DFT results

| formula | space group | case | method | result |
|---|---|---|---|---|
| rhombohedral CdZn3O4 | R3m | (11-20) in-plane biaxial strain of -0.8% | Hartree-Fock | strain energy 1.271 meV/atom; mean in-plane normal stress in the tension-positive convention -1.911 GPa |
| rhombohedral ScAlN2 | R-3m | -2.4% [11-20] uniaxial strain, lateral dimensions fixed | PET-OMAD-S (machine-learned potential) | strain energy 8.408 meV/atom; uniaxial stress σ (positive in tension) -12.04 GPa |
| trigonal AgC2N3 | - | uniaxially strained by +2% along [1-100] | PBEsol | strain energy 0.165 meV/atom; uniaxial stress σ (positive in tension) 0.177 GPa |
| CuCd2InSe4 | Cm | -1% biaxial strain in the (010) plane | SevenNet-0 (machine-learned potential) | strain energy 1.010 meV/atom; mean in-plane normal stress in the tension-positive convention -0.579 GPa |
| K2NiF4-type Ba2ZrO4 | - | +2.25% shear, axes [110] and [001] | rigid-ion Morse (force field) | strain energy 0.801 meV/atom; shearing stress (τ) 0.670 GPa |
| trigonal InAl2PAs2 | P3m1 | uniaxially strained by -1% along [0001] | PBEsol | strain energy 0.891 meV/atom; uniaxial stress σ (positive in tension) -1.188 GPa |
| tetragonal YSc2InN4 | P4/mmm | (001) in-plane biaxial strain of -1% | SOGGA | strain energy 3.390 meV/atom; mean in-plane normal stress in the tension-positive convention -4.299 GPa |
| tetragonal GaAl2PAs2 | I-4m2 | (001) in-plane biaxial strain of +3.6% | GFN1-xTB (tight binding) | strain energy 14.28 meV/atom; mean in-plane normal stress in the tension-positive convention 2.689 GPa |
| rhombohedral SnGe3S2Se2 | R3m | (0001) in-plane biaxial strain of -1.5% | PET-OMat-S (machine-learned potential) | strain energy 1.845 meV/atom; mean in-plane normal stress in the tension-positive convention -0.804 GPa |
| cubic ZrAuIn | F-43m | (111) in-plane biaxial strain of -0.75% | r2SCAN | strain energy 1.810 meV/atom; mean in-plane normal stress in the tension-positive convention -1.725 GPa |
| 1T-PtS2 | P-3m1 | +2.25% shear, axes [1-100] and [0001] | r2SCAN+D3(BJ) | strain energy 0.740 meV/atom; shearing stress (τ) 0.554 GPa |
| monoclinic ZnWO4 | - | uniaxially strained by +1% along [010] | AM05 | strain energy 0.463 meV/atom; uniaxial stress σ (positive in tension) 1.374 GPa |
| CaNi4O8 | R-3m | -1.5% uniaxial strain along [0001], other dimensions held | PET-OMat-S (machine-learned potential) | strain energy 1.046 meV/atom; uniaxial stress σ (positive in tension) -1.898 GPa |
| wolframite-type InVO4 | - | (100) in-plane biaxial strain of +1.5% | PBEsol | strain energy 3.622 meV/atom; mean in-plane normal stress in the tension-positive convention 3.505 GPa |
| monoclinic AlInSi2S6 | Cm | uniaxially strained by -1.2% along [100] | r2SCAN+D3(BJ) | strain energy 0.462 meV/atom; uniaxial stress σ (positive in tension) -0.603 GPa |
| SiC | P3m1 | +3% biaxial strain in the (11-20) plane | r2SCAN | strain energy 32.17 meV/atom; mean in-plane normal stress in the tension-positive convention 15.83 GPa |
| tetragonal Zn3S2Te | I-4m2 | (001) in-plane biaxial strain of +3.6% | PET-OMat-S (machine-learned potential) | strain energy 13.55 meV/atom; mean in-plane normal stress in the tension-positive convention 2.594 GPa |
| tetragonal Y2O2BrI | P4mm | +2.25% shear, axes [110] and [001] | rVV10 | strain energy 0.483 meV/atom; shearing stress (τ) 0.309 GPa |
| rhombohedral In2Al2PAs3 | R3m | +3.38% shear, axes [1-100] and [11-20] | PET-OMat-S+D3(BJ) (machine-learned potential) | strain energy 2.946 meV/atom; shearing stress (τ) 1.163 GPa |
| trigonal In3NAsSb | P3m1 | uniaxially strained by -1% along [1-100] | MACE-MPA-0 (machine-learned potential) | strain energy 0.325 meV/atom; uniaxial stress σ (positive in tension) -0.405 GPa |
| LiNbO3-type ZnGeO3 | R3c | +3.6% shear, axes [1-100] and [11-20] | rigid-ion Morse (force field) | strain energy 5.037 meV/atom; shearing stress (τ) 4.722 GPa |
| monoclinic Cd4Hg2S3TeSe2 | Cm | (001) in-plane biaxial strain of -3.6% | Stillinger-Weber (force field) | strain energy 25.72 meV/atom; mean in-plane normal stress in the tension-positive convention -4.417 GPa |
| triclinic AgBi3S6 | P-1 | +1.6% [010] uniaxial strain, lateral dimensions fixed | PBEsol | strain energy 2.161 meV/atom; uniaxial stress σ (positive in tension) 1.784 GPa |
| CuBiW2O8 | P1 | +0.5% biaxial strain in the (001) plane | PBEsol | strain energy 0.367 meV/atom; mean in-plane normal stress in the tension-positive convention 0.889 GPa |
| orthorhombic Sc3GaN4 | Cmmm | -1.5% biaxial strain parallel to (010), zero out-of-plane strain | PET-OMAD-S (machine-learned potential) | strain energy 8.101 meV/atom; mean in-plane normal stress in the tension-positive convention -8.415 GPa |
| monoclinic Sn2HfGeN4 | Cm | +3% [010] uniaxial strain, lateral dimensions fixed | PET-MAD-S 1.6+D3(BJ) (machine-learned potential) | strain energy 8.276 meV/atom; uniaxial stress σ (positive in tension) 5.699 GPa |
| rhombohedral InAlPAs | R3m | (0001) in-plane biaxial strain of -0.5% | GFN1-xTB (tight binding) | strain energy 0.462 meV/atom; mean in-plane normal stress in the tension-positive convention -0.608 GPa |
| tetragonal ZnInAlS4 | I-4 | (100) in-plane biaxial strain of +3% | r2SCAN | strain energy 7.623 meV/atom; mean in-plane normal stress in the tension-positive convention 1.728 GPa |
| ZnCdO2 | P4/mmm | +3.6% uniaxial strain along [001], other dimensions held | MACE-MPA-0 (machine-learned potential) | strain energy 9.058 meV/atom; uniaxial stress σ (positive in tension) 6.198 GPa |
| Cs2AgBiCl6 double perovskite | - | (001) in-plane biaxial strain of -0.8% | rev-vdW-DF2 | strain energy 0.697 meV/atom; mean in-plane normal stress in the tension-positive convention -0.451 GPa |
| trigonal K2ThBr6 | P-31m | uniaxially strained by +2% along [11-20] | r2SCAN+rVV10+SOC | strain energy 0.634 meV/atom; uniaxial stress σ (positive in tension) 0.267 GPa |
| rhombohedral Pb4SSe2Te | R3m | (11-20) in-plane biaxial strain of +1.5% | vdW-DF-C09 | strain energy 3.946 meV/atom; mean in-plane normal stress in the tension-positive convention 1.383 GPa |